First-principles data

According to PW91, a substitutional aluminum impurity at the germanium site in Ge3Sn3N8 in P-6 (1/6 substitution) (remark: doubtful: the moment doesn't fit the electron count, so bands are partly filled on this k-mesh) has a net spin moment of the cell of 0.524 μB and a largest spin moment on one atom of 0.222 μB.
At the AM05 level, a substitutional arsenic impurity at the silicon site (next to 1 Mo, 5 Si and 4 W) in W2MoSi6 in Immm (1/18 substitution) shows a density of states within about 0.4 eV of the Fermi level of 0.169 states/eV per atom.